Simulation summary

rev-vdW-DF2 predicts that NbWSTe3 [P3m1] has a formation energy from the elements of -0.39 eV atom⁻¹.
PBE+D3(BJ) predicts that orthorhombic MgZnO2 [Pmn2_1, #31] (+2% biaxial strain in the (001) plane) has a direction-averaged hole mass mh (harmonic mean) of 0.869 mₑ.
r2SCAN predicts that monoclinic Zn3CdS2SeTe [Cm, #8] (+0.5% biaxial strain in the (001) plane) has a calculated Eg (direct) of 0.923 eV.
HSE06 predicts that monoclinic Sc3GaN4 [Pm, #6] has a calculated Eg (direct) of 2.388 eV.